First-principles data

With DD-r²SCAN, we obtain for the (Va(N)–C(N)) defect complex in beta-Si3N4 (P63/m, No. 176) (N sites with 3 Si ligands, mean bond length 1.73 Å, and 3 Si ligands, mean bond length 1.74 Å, net spin moment 0 μB when the charge is +2 and 1 μB when it is +1, metastable geometry at charge +1) (remark: one charge is never the lowest (negative U)) a mass-weighted atomic displacement between the relaxed +2 and +1 charge states of 3.83 amu^½ Å and a ΔR_max between charge states +2 and +1 of 0.52 angstrom.

Calculations on interstitial N in BN (F-43m) (net spin 2 μB at charge +1 and 1 μB at charge 0) with DD-r²SCAN yield a mass-weighted atomic displacement between the relaxed +1 and 0 charge states of 0.67 amu^½ Å and a ΔR_max between charge states +1 and 0 of 0.07 angstrom.